Computed values

1. O3PbZr (space group Pbam, No. 55), P_Zr, in the growth that favours it most, with chemical potentials relative to the elements of -3.52 eV for P and -6.26 eV for Zr: r2SCAN with HSE06 band edges (remark: not checked against measurements) formation energy with Fermi level at valence band top (charge +1) 0.04 eV, formation energy with Fermi level at valence band top (charge -1) 6.43 eV, formation energy with Fermi level in mid gap 1.97 eV
2. CuAu-ordered GaAlAs2 (space group P-4m2), interstitial Zn, an ordered alloy, in the growth that favours it most, with chemical potentials relative to the elements of 0 eV for Zn: r2SCAN with HSE06 band edges (remark: a lower state may be missing; not checked against measurements) formation energy with Fermi level at valence band top (charge +2) 0.48 eV, formation energy with Fermi level at valence band top (charge +1) 1.49 eV, formation energy with Fermi level at valence band top (charge 0) 2.69 eV, formation energy with Fermi level in mid gap 2.33 eV